| Formula | Space group | Method | Remark | E_mix (ref. SiSSe and GeSSe, both P21/c) [meV atom⁻¹] |
|---|---|---|---|---|
| SiGe₃S₄Se₄ | P1, no. 1 | HSE06+D3 | - | 0.201 |
| Si₃GeS₄Se₄ | P1, no. 1 | N12 | doubtful: it includes the strain energy of another functional's geometry | -0.371 |